compound & theory & remark & permeation barrier height E(TS) − E(physisorbed) [eV] \\
\hline
one H2O molecule on free-standing monolayer h-BN with a 13-atom hole (the three rings about one B) whose 9 rim atoms each carry one H & rev-vdW-DF2 on r²SCAN+rVV10 geometries & r2SCAN+rVV10 missed its lab check on the few such cases measured; partly strain, at r2SCAN+rVV10's lattice constant & 0.013 \\
one Ne atom on free-standing graphene with a trivacancy & rev-vdW-DF2 on r²SCAN+rVV10 geometries & r2SCAN+rVV10 missed its lab check on the few such cases measured; assumes that the spin changes freely; partly strain, at r2SCAN+rVV10's lattice constant & 2.86 \\